Task: estimate the transition-state theory on RPBE//r2SCAN+rVV10 result for the reaction SiH2Cl* → SiH2* + Cl* (decomposition of an adsorbed fragment; the group's Cl moves to a surface Si atom that is three or more bonds from its site, and its Si atom bonds to a surface Si atom that is two bonds from its site) at the two atoms of one dimer (Si-SiH2Cl and Si-Cl) on Si(001)-(2×1), otherwise clean, 1 subsurface P atom under the site (2.36 nm² cell) (remark: r2SCAN+rVV10 missed its lab check on barriers; the reference surface relaxed to a lower form; this method's largest rise lies between other states).
Answer: log10 of the rate constant in s⁻¹ from the start of the path at 400 °C 9.5, log10 of the rate constant in s⁻¹ from the start of the path at 600 °C 10.1, log10 of the rate constant in s⁻¹ from the start of the path at 800 °C 10.4 and log10 of the rate constant in s⁻¹ from the start of the path at 1000 °C 10.6

Task: estimate the transition-state theory on HSE06-D3(BJ)//r2SCAN+rVV10 result for the reaction N2H4(g) → NH2* + NH2* (dissociative adsorption; NH2 goes to the Al atom and NH2 to the N atom) at two bonded surface atoms (bare Al and bare N) on clean AlN(10-10) (1.23 nm² cell) (remark: r2SCAN+rVV10 missed its lab check on barriers; a lower path may exist; a spin crossing wasn't calculated; one fragment hasn't reached its own site).
Answer: log₁₀ of the first-order rate constant for reaction from the adsorbed state, in s⁻¹, at 1100 °C 8.7, log₁₀ of the first-order rate constant for reaction from the adsorbed state, in s⁻¹, at 1350 °C 9.7 and log₁₀ of the first-order rate constant for reaction from the adsorbed state, in s⁻¹, at 1600 °C 10.5